Computed values

| Crystal | Space group | System | Functional | Remark | Result |
|---|---|---|---|---|---|
| Ce-doped monoclinic HfO₂ (P21/c) with 6.25% of cation sites substituted | - | on a (111) polar-phase template at -1% epitaxial strain, in its own energetically favored orientation, one Hf₃₀Ce₂O₆₄ quasirandom configuration | PBEsol | not checked against measurements; the monoclinic phase is strongly distorted | energy referenced to the polar Pca21 film 24.2 meV per formula unit |
| gas-phase reaction Ru(chd)(CO)2 + Si(OH)3(Si(OH)3) → Ru(Si(OH)3)2(chd)(CO)2 | - | second reactant: a molecular model of an oxygen vacancy, which is an Si-Si bond; surface modeled: silica; chd: 1,3-cyclohexadiene | ωB97X-D3(BJ) | - | Hirshfeld charge of the ruthenium atom in the product 0.22 e |
| Al occupying one Zr site in a stack of orthorhombic-phase Hf₀.₅Zr₀.₅O₂ between (111)-oriented TiN electrodes | - | interface 1, 2.8 Å from the electrode's outermost plane, site with 6 O neighbours, 6.3×10¹³ per cm² | r2SCAN | one site in one model | Bader electrons gained by the electrode from the defect -0.34; shortest bond length of the Al atom, to O 1.83 Å; Bader charge of the Al atom 1.58 e |
| Si dangling bond (Si_3≡Si•) with added F near the Al₂O₃/Si(001) interface | - | 0.6 Å inside the Si from interface 2, where its bottom (001) surface meets Al₂O₃ | HSE06 | one site in one model; the site was built around H, so may be tight; a lower structure may be missing; not checked against measurements | Eb (positive if bound) vs. F_i at a depth of 8.0 Å in Si, at EF = Ev(Si) 2.58 eV; BE vs. interstitial F at depth 8.0 Å in Si (EF at Si midgap, positive = bound) 3.17 eV; energy gained on trapping F from an interstitial site 8.0 Å deep in the Si with EF at the bottom of the Si conduction band 2.76 eV |
| amorphous InGaZnO₄ | - | O atom (bonded to 2 In, 1 Ga and 1 Zn; 2.54 Å from the defect) at an O vacancy (charge +2; the missing O was bonded to 2 In, 1 Ga and 1 Zn; nearest metals Ga at 2.2 Å, Zn at 2.4 Å, In at 2.4 Å, In at 3.0 Å and Zn at 3.4 Å) | HSE06 on r2SCAN geometries | such values missed their lab check; a learned potential made the glass | nuclear quadrupole coupling constant C_Q of ¹⁷O 1.65 MHz |
| wurtzite AlN with Be on 6.25% of the cation sites and compensating vacancies on 2.08% of the N sites | - | stress-free, one quasi-random Al45Be3N47 cell | LDA | - | static dielectric constant perpendicular to c at fixed strain 8.25; εzz (static, z ∥ c) at constant strain 9.76 |
| HfRuSb | F-43m | r2SCAN structure | HSE06 | - | resistivity–mean free path product, constant-λ approximation 10.7 ×10⁻¹⁶ Ω m² |
| thermal atomic layer deposition of ruthenium on Ru(0001) from alternating pulses of Ru(CH₂CHCH₂)₂(1,5-cyclooctadiene) and HCOOH | - | doses: 10 Pa for 2 s then 100 Pa for 10 s, with 5 s purges, cod: 1,5-cyclooctadiene | a mean-field microkinetic model on optB88-vdW//rev-vdW-DF2 (worse than guessing on published processes) | this model missed its lab check; the model has no sink for the precursor's carbon, so any that stays limits growth; no growth of Ru, with solid C favoured; that may be false, as this functional puts deposition too far uphill | net growth per cycle (GPC) of Ru at 100 °C 0.00 atoms/nm²; net growth per cycle (GPC) of Ru at 200 °C 0.00 atoms/nm²; net growth per cycle (GPC) of Ru at 300 °C 0.00 atoms/nm² |
| the reaction CoI2* → CoI* + I* on Si-terminated CoSi2(111) | - | - | r2SCAN+rVV10//rev-vdW-DF2 | the same calculation in rev-vdW-DF2 missed its lab check | activation barrier relative to the adsorbed reactant 0.38 eV |
| dissociation of Mo(HCl)(NH)Cl* into Mo(NH)Cl* and HCl* on Mo/N-terminated β-Mo₂N(001) | - | - | harmonic transition-state theory on optB88-vdW//rev-vdW-DF2 | the same calculation in rev-vdW-DF2 missed its lab check on barriers; only an estimate, as no saddle converged | base-10 logarithm of the forward reaction rate constant in s⁻¹ at 200 °C 13.0; base-10 logarithm of the forward reaction rate constant in s⁻¹ at 300 °C 13.1; base-10 logarithm of the forward reaction rate constant in s⁻¹ at 400 °C 13.0; log₁₀(k_−1/s⁻¹), reverse step, per site with θ = 1 for each reacting adsorbate, T = 300 °C 11.6 |
| Na–Pb pair (neutral atoms, isolated) | - | vs. Ecm, classical scattering on the repulsive part of V(r), lowest state found | scalar-relativistic PBE0 | not checked against measurements | momentum transfer cross-section σmt at a collision energy of 100 eV 3.97 Å²; momentum transfer cross-section σmt at a collision energy of 300 eV 2.40 Å²; momentum transfer cross-section σmt at a collision energy of 1000 eV 1.22 Å²; momentum transfer cross-section σmt at a collision energy of 3000 eV 0.605 Å² |
| gaseous neopentane | - | C atom (bonded to 4 C), isolated molecule | RPBE ΔSCF on r2SCAN+rVV10 geometries | - | C 1s CEBE (vs. vacuum, calibrated to one measured line) 290.67 eV; ΔEB(C 1s) relative to C bound to 4 H in CH₄(g) -0.17 eV |